First-principles data

compound; symmetry; system; method; result
C36H28CuN2O2; P-1; -; r2SCAN+rVV10 shifted to the HSE06 gap; "refractive index at long wavelengths 1.89; electronic permittivity 3.57; refractive index at 589 nm 1.98; birefringence at long wavelengths 0.498; birefringence at 589 nm 0.617; Abbe number 11"
ZrTeSe; P3m1; -; r2SCAN+rVV10; "nearest neighbours (Zr–Se) 2.69 Å; nearest neighbours (Zr–Te) 2.91 Å"
Cs₂ReO₂S₂; C2/c; -; r2SCAN+rVV10; "hole mass (along b) 7.3 m_e; hole mass (at 6° from c) 10 m_e; hole mass (at 6° from the normal to the bc plane) 35 m_e"
Ba₂Pd₄InSb₃; P4̄m2; -; DFT (r2SCAN); "interband ε2 (0.5 eV) 63; interband ε2 (0.75 eV) 36; interband ε2 (1 eV) 22; interband ε2 (1.25 eV) 18; interband ε2 (1.5 eV) 16; interband ε2 (2 eV) 8.8"
U₃Fe₂Si₇; Cmmm; -; DFT (r2SCAN); mean interband ε2 from 800 to 2500 nm 35
LaY2Ir2PtZn3; Amm2; -; DFT (r2SCAN); "electrons per atom (filled shells, Ir 5d) 8.3; band centre from the Fermi level (filled shells, Ir 5d) -2.44 eV; electrons per atom (filled shells, Pt 5d) 9.2; band centre from the Fermi level (filled shells, Pt 5d) -3.41 eV; electrons per atom (filled shells, Zn 3d) 10; band centre from the Fermi level (filled shells, Zn 3d) -7.26 eV"
Ba₅SrAg₂; Immm; -; DFT (r2SCAN); site moments (Sr) 0.07 μB
La₂CoSnO₆; C2/m; -; r2SCAN+U shifted to the HSE06 gap; "refractive index at long wavelengths 2.07; electronic permittivity 4.29; refractive index at 589 nm 2.11; birefringence at long wavelengths 0.061; birefringence at 589 nm 0.065; Abbe number 35"
YbMn₄Cm₃O₁₂; Pm; -; r2SCAN+U; "electrons per atom (filled shells, Yb 5d) 1.1; band centre from the Fermi level (filled shells, Yb 5d) -4.35 eV; electrons per atom (filled shells, Yb 4f) 13.1; band centre from the Fermi level (filled shells, Yb 4f) -1.74 eV; electrons per atom (filled shells, Mn 3d) 4.9; band centre from the Fermi level (filled shells, Mn 3d) -4.22 eV"
Na₂HBO₂; Cmcm; -; r2SCAN shifted to the HSE06 gap; "refractive index at 589 nm (along a) 1.59; refractive index at 589 nm (along b) 1.60; refractive index at 589 nm (along c) 1.52"
Tl2U3NpO12; R-3m; 237Np Mössbauer spectrum; DFT (r2SCAN); isomer shift against NpAl2 (Np) -10 mm/s
Sc₆Sb₂P; P6̄2m; -; DFT (r2SCAN); "magnetisation 0.12 T; spin polarisation at Fermi level 1 %"
Pt₂Cu₅Au₂; C2/m; -; DFT (r2SCAN); resistivity times mean free path along worst axis 13.9 ×10⁻¹⁶ Ω m²
Sc₃CoSi₂; Pnma; -; DFT (r2SCAN); site moments (Co) 0.81 μB
Sc3AsTe; P21/m; -; DFT (r2SCAN); bulk modulus 75 GPa
NaSr₂NpO₆; P2₁/c; -; hybrid DFT (HSE06); theoretical band gap 3.19 eV